DFT results

Q: What does B3LYP-D4/C-PCM with 12 explicit outer waters give for [SiO(C₆H₄O₂)(OH)₂]2- in aqueous media (tetrahedral, singlet, ligand bound by 1 phenolic O; ligand, in any protonation state: catecholate)?
A: The mean bond length from Si to the ligand's phenolic O is 1.674 Å, the mean Si–O(oxido) bond length is 1.588 Å, the average Si–O(hydroxide) bond length is 1.649 Å, the number of H-bonds donated to outer-shell waters is 1 and the total number of HBs accepted from the outer solvating waters is 7.

Q: What does B3LYP-D4/C-PCM with 12 explicit outer waters give for [Si(C₆H₄O₂)₂(OH)₂]2- in aqueous media (octahedral, singlet, ligand bound by 4 phenolic O; ligand, in any protonation state: catecholate)?
A: The mean bond length from Si to the ligand's phenolic O is 1.819 Å, the average Si–O(hydroxide) bond length is 1.755 Å, the number of H-bonds donated to outer-shell waters is 1 and the total number of HBs accepted from the outer solvating waters is 8.